{"formula": "tetragonal CdSiP2 (cadmium silicon diphosphide)", "sg": "I-42d", "xc": "a thermal average over PBEsol's bands (fitted to HSE06's, with spin-orbit coupling)", "electron conductivity effective mass [m0]": 0.35}